First-principles data

* orthorhombic In₄Se₃(100) with a CsCl-type YAg(100) overlayer: r2SCAN+rVV10 shortest distance across 2.73 Å, interface dipole -1.28 eV
* rhombohedral RbNdS₂(10-14) with a monoclinic Pd₅B₂(100) overlayer: r2SCAN+rVV10 shortest distance across 2.39 Å, interface dipole 1.65 eV